* Ba3InSe4Cl [I4/mcm]: r2SCAN+rVV10 normalized first moment of the occupied Se 4p projected density of states about the VBM -1.27 eV, chlorine 3p occupation number per atom 5.8, normalized first moment of the occupied Cl 3p projected density of states about the VBM -2.97 eV
* Cs3RbZn2Ge2 [Pm]: r²SCAN electron DOS effective mass 0.71 mₑ, effective density of states in the conduction band at 300 K 1.5e+19 per cm³, energy separation to the next conduction band 0.22 eV, hole eff. mass 0.99 mₑ, valence-band density-of-states effective mass 1.1 mₑ, effective valence band density of states (300 K) 2.9e+19 per cm³
* Sr2ZnAl4Si3 [P-4m2]: r²SCAN average Bader volume of Sr 19.0 Å3, average Bader volume of Zn 23.2 Å3, average Bader volume of Al 11.7 Å3, average Bader volume of Si 32.6 Å3
* UAl3C3 [P63/mmc]: r²SCAN uranium 6d occupation number per atom 2.6, uranium 5f occupation number per atom 2.9, U 5f-band center vs. E_F (occupied states) -1.00 eV, aluminum 3p occupation number per atom 1.5, carbon 2p occupation number per atom 3.6, C 2p-band center vs. E_F (occupied states) -3.68 eV